DFT results

| Compound | Symmetry | Method | Remark | Enthalpy of formation [eV/atom] |
|---|---|---|---|---|
| Sc$_2$GeTe$_4$ | Fd$\bar{3}$m, cubic | GAM | - | -0.53 |
| Ti$_2$Co | Fd$\bar{3}$m, cubic | LDA | doubtful: it includes the strain energy of another functional's geometry | -0.33 |
| PbSe3 | P21/m | SevenNet-l3i5 (machine-learned potential) | doubtful: it includes the strain energy of another functional's geometry | -0.12 |
| Hf$_2$SnV$_2$Se$_{10}$ | P$\bar{3}$m1, trigonal | r2SCAN+rVV10 | - | -1.00 |
| Cu2HgGeSe3Te | Ama2 | r²SCAN | - | -0.25 |
| Ti3Te4 | R-3m | LDA | - | -0.44 |
| In$_3$BN$_2$P$_2$ | P3m1, trigonal | SevenNet-l3i5 (machine-learned potential) | - | 0.05 |
| La$_2$BiAlO$_6$ | I4/m, tetragonal | HSE | - | -2.71 |
| FePd$_2$PtNi$_4$ | Pmmm, orthorhombic | optB86b-vdW | doubtful: it includes the strain energy of another functional's geometry | -0.04 |
| ScAgSe$_2$ | R$\bar{3}$m, rhombohedral | rVV10 | - | -1.03 |
| NpOs$_2$Si$_2$ | I4/mmm, tetragonal | MACE-MPA-0 (machine-learned potential) | - | -0.45 |
| Cu2HgSiSTe3 | Cm | r²SCAN | - | -0.22 |